Experiment gives Cs2PdCl4 (P4/mmm) a density of 3.39 g/cm³ (tetragonal). Calculations on cesium tetrachloropalladate(II) [#123] with r²SCAN+rVV10 yield a crystal density of 3.39 g/cm³, a signed distance to the hull of all other phases (positive above) of 8 meV per atom and a crystal binding energy relative to isolated atoms of 3.30 eV/atom.
Calculations on KCoO2 [Pna21] with r²SCAN+U yield a largest atom-resolved magnetic moment of 2.71 Bohr magnetons, a magnetisation μ0M of 0.00 T and an energy of the lowest non-ferromagnetic order relative to the ferromagnetic state of -244 meV per magnetic atom.
Calculations on SrAuSn2 [#63] with DFT (r2SCAN) yield a crystal density of 7.84 g/cm³, a signed distance to the hull of all other phases (positive above) of 10 meV per atom, a crystal binding energy relative to isolated atoms of 3.54 eV/atom and a DOS at the Fermi level of 0.32 per eV per atom.
With DFT (r2SCAN), we obtain for B2 TiZn (210) [#221] a work function φ of 4.08 eV.
With r²SCAN+rVV10, we obtain for LuBiCl6 [#5] a magnetic moment per atom of 0.00 μB per atom.
With r²SCAN+U, we obtain for La2MnSiF4 [#129] a magnetic moment per atom of 0.00 μB per atom.
With DFT (r2SCAN), we obtain for CsRbO [#160] a crystal density of 4.12 g/cm³, a signed distance to the hull of all other phases (positive above) of 19 meV per atom and a crystal binding energy relative to isolated atoms of 2.49 eV/atom.
Calculations on TlPbBrCl2 [#63] with hybrid DFT (HSE06) yield a calculated band-gap energy of 3.24 eV.
Calculations on Li10Be2O7 [#1] with DFT-PBE yield a formation energy per atom of -1.99 eV/atom.
Calculations on CsNiO2 [#33] with r²SCAN+U yield a largest atom-resolved magnetic moment of 1.78 Bohr magnetons, a magnetisation μ0M of 0.00 T and an energy of the lowest non-ferromagnetic order relative to the ferromagnetic state of -283 meV per magnetic atom.
With r²SCAN+rVV10, we obtain for PbNi3O6 [#63] a formation energy per atom of -1.10 eV/atom.
Calculations on NiSc7Cl12 [#148] with r²SCAN+U yield a volume of 23.1 A^3/atom.
Calculations on Cr2TeS2 [#2] with DFT (r2SCAN) yield a crystal density of 4.83 g/cm³, a signed distance to the hull of all other phases (positive above) of 59 meV per atom, a crystal binding energy relative to isolated atoms of 3.82 eV/atom and a DOS at the Fermi level of 0.09 per eV per atom.
Calculations on MoSi2-type Ti2Zn with DFT-PBE yield a calculated band-gap energy of 0.00 eV.
Calculations on scandium chromite [#161] with hybrid DFT (HSE06) yield a calculated Eg^dir of 4.63 eV.
Calculations on LiAgSnTe2 [#129] with HSE06 with spin-orbit coupling yield a calculated band-gap energy of 0.41 eV.